First-principles data

## InGaZnO$_{4}$ (amorphous, quench rate = 270 K/ps), Zn atom (bonded to 4 O at 1.90 to 2.01 Å) (the higher in coupling of 2 such), no defects, quench #5
LAK on r2SCAN geometries results
remark: such values missed their lab check; a learned potential made the glass
QCC C_Q for Zn-67: 19.8 MHz